First-principles data

| crystal | space group | system | method | remark | average outward displacement of the defect's nearest neighbors [Å] | largest host-atom relaxation distance [Å] |
|---|---|---|---|---|---|---|
| NbCrSr2O6 | C2/m | V_O^0 (5-fold site), supercell size: 30 atoms | DFT-r2SCAN | not the ground state | -0.059 | 0.145 |
| NbNiSi2 | P4/nmm | neutral Si vacancy (4-fold site), 32-atom cell | DFT-PBEsol | - | -0.085 | 0.085 |
| Co12Sc2P7 | P-6 | V_Sc^0 (18-fold site), supercell size: 42 atoms | DFT-PBEsol | - | -0.008 | 0.048 |
| Sc3Si5 | P31m | V_Si^0 (3-fold site), supercell size: 24 atoms | DFT-r2SCAN | - | -0.239 | 0.276 |
| GaNi6Ta | P4/mmm | V_Ta^0, supercell size: 32 atoms | DFT-r2SCAN | - | -0.042 | 0.068 |
| Ta2NbWRu2 | Cmmm | neutral Nb-on-Ru antisite, 24-atom cell | DFT-r2SCAN | - | 0.014 | 0.045 |
| AlPd9Zr2 | P4/mmm | Al_Zr^0, supercell size: 24 atoms | DFT-r2SCAN | doubtful: the cell, or its vacuum, may be too small for this result | -0.026 | 0.120 |
| Cu2Ag | Cm | V_Ag^0 (site 1 of 3), supercell size: 36 atoms | DFT-r2SCAN | - | -0.052 | 0.157 |